We ran r²SCAN on r²SCAN+rVV10 geometries on a surface O atom (bonded to H and Si, and to Hf of the adsorbate; level with the adsorbate-free surface's top heavy atom) beside the adsorbed product of the step O-HfCl3* + H2O → O-HfCl2(OH)* + HCl (earlier: HfCl4 binds at O-H and loses Cl as HCl) on α-cristobalite SiO2(101) with 4.9 single silanols per nm² (coverage 0.61 per nm²) (remark: the product may have lower forms) and found that its ground-state Bader charge of O is -1.44 e and its atoms-in-molecules (AIM) charge on O with the core vacancy present and its charge counted is -0.85 e.
We ran a mean-field microkinetic model on rev-vdW-DF2 (worse than guessing on published processes) on thermal ALD of NiSi on Ni/Si-terminated NiSi(111) from Ni(tmeda)Cl2, then Si2H6 (doses: 10 Pa for 2 s then 100 Pa for 10 s, with 5 s purges, tmeda: tetramethylethylenediamine) (remark: this model missed its lab check; growth from the precursor alone may be false; the model has no sink for the precursor's carbon, so any that stays limits growth; no sign that the precursor is stable; some by-products' volatility is assumed; rests on which adsorbates are assumed to crowd each other) and found that its highest temperature of the ALD window, scanned from 50 to 400 °C is 150 °C.
We ran r2SCAN on an Mg atom dissolved interstitially in amorphous SiO2 (in the 0 charge state, mean over the most stable site of each cell) (remark: this method missed its lab check; a learned potential made the glass) and found that its minimum interatomic distance to Mg is 1.83 angstrom.
When a neutral Ti atom interacting with a neutral Xe atom in vacuum (Φ = V/VC, with VC the bare-nucleus Coulomb repulsion, lowest electronic state found) is calculated with scalar-relativistic r²SCAN (remark: not checked against measurements), the screening function φ(0.6 Å) is 0.0381, the screening function φ(0.7 Å) is 0.0264, the screening function φ(0.8 Å) is 0.0192 and the screening function φ(0.9 Å) is 0.0145.
When the breaking of the Ge-Si bond in a cluster model of SiGe, Ge(OH)3-SiH3, on reaction with F⁻ in the aqueous phase (with 3 extra explicit water molecules and 1 M etchant, via an associative route) is calculated with ωB97M-V/SMD//B3LYP-D4 (remark: this method missed its lab check; the change with temperature is unreliable; ωB97M-V's barriers for Ge and SiGe are far above those from measured etch rates), the overall free-energy barrier ΔG‡ (80 °C, largest climb from the reactants or any earlier minimum) is 152.5 kJ mol⁻¹ and the decadic logarithm of the Eyring–Polanyi rate per bond in s⁻¹ at 80 °C with etchant at 1 mol dm⁻³ is -9.7.
We ran PBE0-D3(BJ)//ωB97X-D3(BJ) on an intermediate of the gas-phase ligand exchange NbCl5 + Al(C2H5)3 → Nb(C2H5)Cl4 + Al(C2H5)2Cl (singlet, with both the old and the new bonds) (remark: not checked against measurements) and found that its H − H(separated reactants) at 298 K is -85.1 kJ mol⁻¹.
When aqueous-phase Al–N bond scission in the AlN cluster model Al(OH)2(H2O)-NHAl(OH)2(H2O) by HO2⁻ without O–O cleavage in the anion (with 3 extra explicit water molecules and 1 M etchant, route where the new group first attaches to the metal) is calculated with r²SCAN-D4/SMD//B3LYP-D4 (remark: this method missed its lab check; includes the metal's uptake of water; the metal may hold too few waters; forms with a further bridge, which can be much lower, were left out), the G(reactant complex) − G(separated reactants) at 25 °C is -58.6 kJ mol⁻¹, the ΔG_TS1 vs. isolated reactants (Al–O bond making plus 2 H transfers, T = 25 °C) is -18.1 kJ mol⁻¹, the Gibbs free energy change from the separated reactants to the bond-intact intermediate bearing a new non-water ligand on the metal center at 25 °C is -49.4 kJ mol⁻¹, the ΔG‡(TS2) with respect to the separated reactants for Al–N bond scission at 25 °C is 3.6 kJ mol⁻¹ and the G(product complex) − G(separated reactants) at 25 °C is -82.1 kJ mol⁻¹.
When an F atom (bonded to P; F-P 1.58 Å; one of 2 alike) of gaseous phosphorus pentafluoride (PF5) (isolated-molecule calculation) is calculated with r²SCAN on r²SCAN+rVV10 geometries, the ground-state Bader charge of F is -0.79 e and the atoms-in-molecules (AIM) charge on F with the core vacancy present and its charge counted is 0.02 e.
We ran PBEsol ΔSCF on r²SCAN+rVV10 geometries on a Cl atom (bonded to Hf of the surface) of the adsorbed product of the step HfCl4 → HfCl3* + Cl* on bare monoclinic HfO2(-111) (coverage 0.76 per nm²) (remark: not checked against measurements; the product may have lower forms) and found that its Cl 2p3/2 CLS vs. Hf-bonded Cl in gas-phase HfCl4 is -3.46 eV.
We ran LDA on antipolar orthorhombic (Pbca) HfO2 doped with 6.25 cat.% Si (zero stress, one Hf30Si2O64 special quasirandom structure (SQS)) (remark: not checked against measurements) and found that its shortest axis of the pseudocubic unit cell is 4.932 angstrom, its intermediate pseudocubic lattice constant is 4.994 angstrom and its longest pseudocubic lattice constant is 5.138 angstrom.
When the elementary step CH3CHCH2* → CH3CHCH* + H* on the Si-terminated (011) surface of PtSi (axes b < a < c) is calculated with harmonic transition-state theory on rev-vdW-DF2 (remark: this method missed its lab check on barriers), the base-10 logarithm of the forward reaction rate constant in s⁻¹ at 200 °C is -2.8, the base-10 logarithm of the forward reaction rate constant in s⁻¹ at 300 °C is 0.0, the base-10 logarithm of the forward reaction rate constant in s⁻¹ at 400 °C is 1.9, the log10 of the backward rate constant in site⁻¹ s⁻¹ at 300 °C and unit coverages is 0.0 and the log10 γ at 300 °C, γ = reaction probability per gas-surface collision is -3.3.
When a Ga atom (bonded to 4 O at 1.82 to 1.86 Å) in low-density a-InGaZnO4 (ρ = 5.53 g/cm³) (undefected host, quenched structure no. 1) is calculated with r²SCAN with semicore states (remark: such values missed their lab check; a learned potential made the glass), the NQCC C_Q for Ga-71 is 13.0 MHz.
We ran ωB97X-D3(BJ) on gaseous 1,3-C4F6⁺ (doublet, cation of: hexafluoro-1,3-butadiene) and found that its min. signed Hirshfeld charge on one F atom is 0.02 e, its maximum Hirshfeld atomic charge q_max(F) is 0.06 e, its min. signed Hirshfeld charge on one C atom is 0.08 e, its maximum Hirshfeld atomic charge q_max(C) is 0.28 e, its lowest spin population on an individual fluorine atom from Hirshfeld analysis is 0.02 and its maximum Hirshfeld spin population on a single F atom is 0.07.
We ran B3LYP-D4/C-PCM on the aqueous oxidation of the Ga-N bond of Ga(OH)2(H2O)-NH2 (a cluster model of GaN) by H2O2 (3 further explicit waters, etchant at 1 mol/L, multistep oxidation) (remark: this method missed its lab check; the metal has fewer neighbors than in many solids, so may react far more easily than its film; the metal may hold too few waters; ωB97M-V's barriers on metals are below measured ones) and found that its increase in Gibbs energy at 25 °C across the pair of points setting the barrier in ωB97M-V is 134.5 kJ mol⁻¹.
When cubic gallium phosphide (GaP) (F-43m, No. 216) (under uniaxial tension along [100], all other stress components relaxed) is calculated with r2SCAN, the relative change in volume ΔV/V0 under 15% tensile strain is 7.8 %, the relative change in volume ΔV/V0 under 17.5% tensile strain is 9.5 %, the relative change in volume ΔV/V0 under 20% tensile strain is 11.3 %, the relative change in volume ΔV/V0 under 22.5% tensile strain is 13.2 %, the relative change in volume ΔV/V0 under 25% tensile strain is 15.2 % and the relative change in volume ΔV/V0 under 27.5% tensile strain is 17.1 %.
We ran r²SCAN+rVV10 on polar orthorhombic (Pca21) HfO2 with Sn on 3.12% of the cation sites (stress-free, one quasi-random Hf31SnO64 cell, single domain, axis 1 the long one and 3 along the polarization as counted from fluorite) (remark: not checked against measurements) and found that its piezoelectric coefficient d33 is -2.3 pm/V, its piezoelectric coefficient d31 is -3.1 pm/V, its piezoelectric coefficient d32 is -1.7 pm/V, its piezoelectric coefficient d15 is -2.8 pm/V, its piezoelectric coefficient d24 is 6.0 pm/V and its clamped-film piezoelectric coefficient d33,f along c is -3.69 pm/V.
We ran LAK on r²SCAN geometries on an O atom (neighbours Ga at 1.81 Å (which has 3 O), Zn at 1.99 Å (4 O), In at 2.11 Å (6 O); 2.96 Å from the defect) at an O vacancy (charge +1; the missing O was bonded to 1 Ga and 2 Zn; nearest metals Zn at 1.8 Å, Ga at 1.9 Å, Zn at 2.3 Å, Zn at 3.5 Å and Zn at 3.6 Å) in non-crystalline In–Ga–Zn oxide with [In]:[Ga]:[Zn] = 1:1:4 (remark: not checked against measurements; a learned potential made the glass; this form is never the stable one in HSE06) and found that its Fermi contact coupling A_iso of ¹⁷O is -58.8 MHz, its principal ¹⁷O HFCC (smallest in magnitude) is -41.6 MHz, its intermediate-magnitude principal value of the ¹⁷O hyperfine tensor is -42.5 MHz and its ¹⁷O HFC tensor principal value of greatest magnitude is -92.2 MHz.
When vacancy-compensated Sc-doped Pca2₁ ZrO2, Sc on 6.25% of cation sites and vacancies on 1.56% of O sites (biaxially strained (+3%) (001) film, one Zr30Sc2O63 special quasi-random supercell, monodomain state, direction 1 the long axis and direction 3 the polar axis, with P measured from fluorite) is calculated with PBEsol (remark: not checked against measurements), the effective d33 of a film clamped by its substrate, along the film normal is -7.48 pm/V.
We ran HSE06 ΔSCF on an O atom (bonded to 2 Si at 1.61 to 1.67 Å with an angle of 134°; 3.0 Å from the defect's centre; 1.4 Å into the amorphous SiO2 from the interface) at a Si dangling bond (backed by two Si and one Ge, a centre of the Pb family) with B in place of the Si (charge -1; spin moment 1 μB; 1.1 Å into the Si0.5Ge0.5 from the interface) in a stack of SiO2/Si0.5Ge0.5(001) system with the in-plane lattice parameter fixed to that of Si (remark: atoms' shifts narrowly missed their lab check; one small model of the interface; the alloy is an ordered stand-in; the mean of any spin-split line) and found that its O 1s core-level shift relative to the same atom in the defect-free structure is -0.58 eV.
When an H atom (neighbours Zn at 1.68 Å (which has 3 O), Zn at 1.78 Å (3 O); nearest O at 2.66 and 2.71 Å; H at 1.98 Å) with the most spin in its sphere at an O vacancy holding two H (charge +1; as two H on metals; the missing O was bonded to 1 In and 3 Zn; nearest metals Zn at 1.9 Å, Zn at 2.1 Å, Zn at 2.2 Å, In at 2.4 Å and Zn at 3.0 Å) in amorphous In-Zn oxide (In:Zn = 1:3) is calculated with r2SCAN (remark: a learned potential made the glass; the structure isn't a minimum in HSE06; this form is never the stable one in HSE06), the local s spin magnetization inside the PAW sphere is 0.120 electrons.
We ran HSE06 on a La-on-Ga substitution in corundum-type Ga2O3 (remark: a further charge may be stable) and found that its most positive thermodynamically stable charge state is 3 e and its lowest stable charge state q is 0.00 e.
We ran ωB97M-V//r²SCAN+rVV10 on Ru(acac)3 adsorbed on hydroxylated monoclinic ZrO2(-111), with 4.5 bridging OH per nm² (coverage 0.56 per nm², intact) (remark: not checked against measurements; partly dissociated, with a bond stretched by over 18%; a bond of the surface opens) and found that its adsorbate binding energy Eb (more negative = stronger binding) is -2.14 eV.
When slip by 1/2[1-11] on the (110) plane in cubic intermetallic CuPd (Pm-3m, No. 221) is calculated with r2SCAN (remark: not checked against measurements), the unstable SFE with both in-plane and out-of-plane relaxation is 443 mJ/m² and the normalised shear displacement at the peak of the γ-line, relaxed laterally and along the normal is 0.5.
We ran LDA on Gd-Nb co-doped m-HfO2 (P21/c), 6.25 cat% Gd and 6.25 cat% Nb (zero stress, one Hf28Gd2Nb2O64 special quasirandom structure (SQS)) (remark: not checked against measurements) and found that its ΔE relative to the polar Pca2_1 phase is -39.0 meV per formula unit.
When H2 adsorbed at the bare (100) facet of MgO (molecular adsorption, coverage 0.71 nm⁻²) is calculated with r²SCAN+rVV10, the E_def(surface) is 0.00 eV, the adsorbate contribution to the deformation energy is 0.00 eV, the ΔE_int of the deformed adsorbate and slab is -0.08 eV, the non-local van der Waals contribution to the adsorption energy is -0.04 eV, the change in zero-point vibrational energy on adsorption is 0.06 eV and the highest harmonic vibrational frequency of the adsorbate is 4346 1/cm.
When the reaction Mo((CH3)3CN)2(N(CH3)2)2* → Mo((CH3)3CN)2(CH3NCH2)(N(CH3)2)* + H* on Si-terminated hexagonal MoSi2(10-11) is calculated with harmonic transition-state theory on rev-vdW-DF2 (remark: this method missed its lab check on barriers; further bonds break past the saddle), the base-10 logarithm of the forward reaction rate constant in s⁻¹ at 200 °C is 3.4, the base-10 logarithm of the forward reaction rate constant in s⁻¹ at 300 °C is 5.1, the base-10 logarithm of the forward reaction rate constant in s⁻¹ at 400 °C is 6.3, the log10 of the backward rate constant in site⁻¹ s⁻¹ at 300 °C and unit coverages is -1.4 and the log10 γ at 300 °C, γ = reaction probability per gas-surface collision is -0.1.
When gaseous TeMeBr (name: bromo(methyl)tellurium) is calculated with ωB97M-V//ωB97X-D3(BJ), the Te 5p weight in the excess-electron MO of the relaxed anion is 65 %, the Br 4p weight in the excess-electron MO of the relaxed anion is 30 % and the root-mean-square orbital radius r_rms of the excess electron (relaxed anion) is 2.2 angstrom.
We ran ωB97M-V//ωB97X-D3(BJ) on the gas-phase dissociative electron attachment e⁻ + Ta(NtBu)Br3 → Ta(NtBu)Br2⁻ + Br (remark: not checked against measurements; a ground state's spin is unsure; spin-contaminated) and found that its reaction threshold energy from thermochemistry at 0 K is 2.57 eV.
When electron-impact cracking of TaOBr gas to TaBr⁺ + O + 2e⁻ is calculated with PBE0-D3(BJ)//ωB97X-D3(BJ) (remark: not checked against measurements; a ground state's spin is unsure), the reaction threshold energy from thermochemistry at 0 K is 15.18 eV.
We ran binary-encounter-Bethe (BEB) theory on Hartree-Fock orbitals with an ωB97M-V threshold on gaseous SnCl2(NH2) (name: amidodichlorotin) (remark: not checked against measurements) and found that its peak total electron-impact ionisation cross-section is 12.2 Å² and its electron energy at the peak of the ionisation cross section is 68 eV.
When an Ru atom dissolved interstitially in amorphous WN (largest interstitial voids as initial sites, relaxed, arithmetic mean over sites) is calculated with r2SCAN (remark: a learned potential made the glass), the QB(Ru), relaxed site is 0.27 e, the volume assigned to ruthenium at rest by Bader partitioning of the charge density is 14.7 Å3, the m_Ru at the local minimum is 0.0 μB and the dNN of Ru at its relaxed site is 2.03 angstrom.
We ran r²SCAN + T-matrix and Boltzmann transport on a Sc-on-In substitution in zinc blende InP (F-43m, No. 216) (charge q = 0, n_def = 1×10²⁰ cm⁻³) (remark: this method missed its lab check) and found that its average defect scattering rate of 0.5 THz phonons from mass contrast alone is 0.018 ns⁻¹, its average defect scattering rate of 1 THz phonons from mass contrast alone is 0.35 ns⁻¹, its average defect scattering rate of 1.5 THz phonons from mass contrast alone is 2.5 ns⁻¹, its average defect scattering rate of 2 THz phonons from mass contrast alone is 14 ns⁻¹ and its average defect scattering rate of 3 THz phonons from mass contrast alone is 74 ns⁻¹.